amorphous Ga-Zn oxide (Ga:Zn = 1:2), O atom (bonded to 1 Ga and 3 Zn; 2.77 Å from the defect) at an O vacancy holding two H (charge 0; as two H on metals; the missing O was bonded to 2 Ga and 1 Zn; nearest metals Zn at 1.7 Å, Ga at 2.3 Å, Ga at 2.3 Å, Zn at 3.4 Å and Ga at 3.4 Å) / r2SCAN (remark: not checked against measurements; a learned potential made the glass; with the core hole its sign may differ) / O 1s binding energy shift without final-state effects, relative to the O average in the defect-free film: 0.46 eV / initial-state O 1s core-level binding energy shift relative to the same atom in the defect-free structure: 0.01 eV
Ga vacancy with 3 added H near the amorphous Al2O3/amorphous InGaZnO4 interface, 2.2 Å deep in a-InGaZnO4, measured from interface 1 / HISS (remark: one site in one model; includes a wider rearrangement of the stack; an unsure charge correction; the same calculation in HSE06 missed its lab check) / (+4/+3) charge transition level above the VBM of amorphous InGaZnO4: 1.10 eV
bare Cu(110) surface, ordered monolayer of the carboxylic acid C13H26O2 (R-COOH → RCOO* + ½ H2, R = dodecyl), surface density 3.72 molecules per nm², 1 in each cell / r2SCAN+rVV10 on rev-vdW-DF2 geometries (remark: this kind of calculation missed its lab check; such changes were mostly too negative; a thicker slab binds a little more weakly) / Φ_coated − Φ_uncoated: -0.28 eV
a-HfO2/a-SiO2 stack, interstitial H (charge +1; 0.1 Å into the amorphous SiO2 from the interface; nearest its centre are H at 0.0 Å, O at 1.0 Å and O at 1.6 Å) in a stack / PBEsol on HSE06 geometries (remark: atoms' shifts narrowly missed their lab check; one small model of the interface) / defect-induced initial-state Hf 4f CLS of a single atom at 2.7 Å from the centre of the defect: 0.29 eV / defect-induced initial-state Hf 4f CLS of a single atom at 2.8 Å from the centre of the defect: 0.40 eV / defect-induced initial-state O 1s CLS of a single atom at 2.9 Å from the centre of the defect: 0.29 eV / mean initial-state O 1s core-electron binding energy shift (ΔCEBE) induced by the defect on 2 atoms lying 3.1 Å from its centre: 0.32 eV / defect-induced initial-state O 1s CLS of a single atom at 3.2 Å from the centre of the defect: 0.43 eV / defect-induced initial-state O 1s CLS of a single atom at 3.3 Å from the centre of the defect: 0.29 eV
single lead atom on the (110) face of rhodium / PBEsol (remark: the same calculation in r2SCAN+rVV10 missed its lab check on barriers) / minimum activation energy for surface diffusion by hopping: 0.370 eV / activation energy for surface diffusion by hopping, second-lowest-barrier direction: 1.158 eV / activation barrier for atomic exchange between the adatom and the surface layer: 1.046 eV
cubic Sc2O3 in Ia-3, Al on Sc's site next to N on O's site, in its lowest form at each charge / HSE06 (remark: the supercell may bias an open shell's anisotropy; not checked against measurements) / E_f(strained) − E_f(unstrained) for q = +2 at E_F = E_VBM, hydrostatic ΔV/V_0 = -1.5%: -10 meV / E_f(strained) − E_f(unstrained) for q = +2 at E_F = E_VBM, hydrostatic ΔV/V_0 = +1.5%: -1 meV / strain-induced change in formation energy of the defect in charge state +2 with the Fermi level at the valence band maximum, most favourable orientation, (001) biaxial strain of -2%: -142 meV / strain-induced change in formation energy of the defect in charge state +2 with the Fermi level at the valence band maximum, most favourable orientation, (001) biaxial strain of +2%: 37 meV / ΔE_form (-1% strain, uniaxial stress ∥ [110], q = +2, E_F at VBM, most stable orientation): -58 meV / ΔE_form (+1% strain, uniaxial stress ∥ [110], q = +2, E_F at VBM, most stable orientation): -37 meV
Ti (titanium) in P63/mmc, hexagonal, Ni_{i} migration / r2SCAN / magnetic moment of Ni at the transition state: 0 μ_B / transition-state relaxation volume: 13.1 Å³ / minimum Ni-Ti distance at the transition state: 2.14 Å
sapphire (alumina), Mo_{i} defect, spin state with total moment 1 μB for defect charge +5 and 2 μB for defect charge +4 / r2SCAN (remark: the same atoms are lower as another defect; an unsure charge correction; one charge would lose its carrier to a band; such barriers missed their lab check, and real ones can be far lower) / classical hole-capture energy barrier from the crossing of the configuration-coordinate curves, initial charge +4: 0.30 eV / Marcus activation energy for hole capture by the defect in charge state +4: 0.30 eV
polar orthorhombic ZrO2 (No. 29) with 3.12% of the anions replaced by N and 1.56% of the O sites vacant to balance charge, film normal (111), +2% biaxial strain, Zr32O61N2 supercell, collective polarization reversal through the tetragonal phase / r2SCAN+rVV10 (remark: the tetragonal structure is distorted) / average anion displacement relative to the cations: 0.481 Å / Z* of an anion averaged over its travel: -1.98 e
low-density non-crystalline InGaZnO4 (mass density 5.24 g/cm³), O atom (bonded to 1 Ga and 2 Zn; 2.70 Å from the defect) at an O vacancy (charge +2; the missing O was bonded to 1 In and 2 Ga; nearest metals Ga at 2.0 Å, In at 2.6 Å, Zn at 2.8 Å, Ga at 2.8 Å and Ga at 3.2 Å) / r2SCAN (remark: not checked against measurements; a learned potential made the glass; includes a lasting rearrangement of the glass; without the cell's charged background, about 0.2 eV higher per unit of positive charge; with the core hole its sign may differ) / O 1s binding energy shift without final-state effects, relative to the O average in the defect-free film: -0.26 eV / initial-state O 1s core-level binding energy shift relative to the same atom in the defect-free structure: 0.15 eV
Os in P63/mmc, F migration by the interstitial mechanism, at the highest saddle for diffusion in three dimensions, F next to 4 Os / r2SCAN (remark: rough, from a coarse k-mesh) / defect relaxation volume: 13.5 Å³
hydroxylated monoclinic HfO2(-111), with 2.3 terminal OH and 2.3 bridging OH per nm², P atom (bonded to 3 Cl) of intact adsorbed PCl3, coverage 0.76 per nm² / r2SCAN on r2SCAN+rVV10 geometries (remark: at best metastable, as a reacted form is lower; less sure, as electrons probably drifted into a level that the hole pulls down) / Bader atomic charge q(P) in the core-hole final state, hole charge counted: 0.96 e / core-hole-induced increase in the adsorbate's Bader electron count (overestimates CT): 0.29
Si(100)-(2×1), with one Cl on each dimer atom, one impact of a neutral 5 eV F atom, incident along the normal, on a line that passes 1.91 Å from Si 1.2 Å below the top and 0.14 Å from Si 2.5 Å below the top, slab at 0 K, at the moment of the greatest force on the projectile / r2SCAN molecular dynamics (remark: one trajectory, not a mean) / net force on the projectile: 20.6 eV/Å / instantaneous distance of the projectile from the nearest silicon atom: 1.37 Å / depth of the incident particle beneath the highest host atom (negative when above): 1.19 Å
reaction Ni(iPr-dad)2* → Ni(CH3CH(CH3)NCHCHNC(CH3)CH3)(iPr-dad)* + H* on Ni/Si-terminated NiSi(111) precovered with 3.9 Cl per nm², 1.54 nm² cell, iPr-dad: 1,4-diisopropyl-1,4-diazabutadiene / optB88-vdW//rev-vdW-DF2 (remark: the same calculation in rev-vdW-DF2 missed its lab check on clean surfaces' barriers; the layer rearranges into a higher form than its reference, and a lower one may exist; the search may have missed a lower arrangement of the layer; it binds differently on the clean surface) / transition-state energy relative to that on the clean surface, both referenced to the gas phase: 0.41 eV
AlH3(N(CH3)3) adsorbed on Al-terminated γ-TiAl(110) precovered with 8.8 CH3 per nm², slab cell with a surface area of 1.37 nm² / r2SCAN+rVV10//rev-vdW-DF2 (remark: the same calculation in rev-vdW-DF2 missed its lab check on clean surfaces; the surface itself rearranges; the layer rearranges into a lower form than its reference; it may split as it lands; the search may have missed a lower arrangement of the layer; may include a further rebuilding of the surface; the layer is metastable; the slab's lower magnetic state isn't used) / E_ads (negative if bound): -1.75 eV / E_ads − E_ads(clean surface), positive if weaker: 0.41 eV
amorphous In-Ga-Zn-O (In:Ga:Zn = 3:1:1), O atom (bonded to 3 In; 2.96 Å from the defect) at an O vacancy holding two H (charge +2; as one H on metal and a hydroxyl; the missing O was bonded to 1 In and 2 Ga; nearest metals Ga at 1.9 Å, Ga at 2.2 Å, In at 2.8 Å, In at 3.4 Å and In at 3.5 Å) / HSE06 on r2SCAN geometries (remark: such values missed their lab check; a learned potential made the glass) / oxygen-17 quadrupolar coupling C_Q: 5.51 MHz